DFT results

At the r2SCAN level, TaTl$_{3}$S$_{4}$ [#217] shows a shear modulus of 6 GPa and a Young's modulus of 17 GPa.

At the PBE level, half-Heusler RuTiSb shows a volume of 19.4 Å³ per atom.

According to r2SCAN, ReZrGdB$_{6}$ [#51] has a net magnetic moment of 0.77 μB per atom.

At the r2SCAN level, IrRbF$_{7}$ [#2] shows a net magnetic moment of 0.33 μB per atom.

According to r2SCAN, NiFe$_{2}$TiSi$_{3}$ [#12] (no spin) has a calculated band gap of 0.00 eV.

At the r2SCAN level, Sn$_{4}$In$_{3}$Sc$_{3}$ [#65] shows a net magnetic moment of 0.00 μB per atom.

At the r2SCAN level, GeTe2 [I-42d] shows an electronic permittivity by r2SCAN of 10.28.

At the r2SCAN level, Mn$_{2}$VB$_{3}$ [#15] shows a largest atomic moment of 2.32 μB, a magnetisation of 0.97 T, a size of the spin polarisation at Fermi level of 39 % and a lead of parallel spins over the best other order of 11.6 meV per magnetic atom.

At the r2SCAN+U level, cobaltous chromate [#82] shows a largest atomic moment of 2.46 μB, a magnetisation of 0.00 T and a lead of parallel spins over the best other order of -9 meV per magnetic atom.

At the PBE0 level, CaFeO3 [P21/c] shows a volume of 10.6 Å³ per atom.

According to r2SCAN+rVV10, NbTaS [#129] has a volume of 17.2 Å³ per atom.

According to PBEsol, CuCaAs [#194] (compare: mixture) has a band gap in PBEsol of 0.00 eV.